pyrite-type OsTe2 was studied in PBEsol, where its mean linear thermal expansion coefficient at room temperature (full QHA, PBEsol) equals 6.5 ppm/°C and its degree of cancellation of the positive part of the thermal expansion by negative-γ phonon modes at room temperature with the PBEsol functional equals 0.00 %.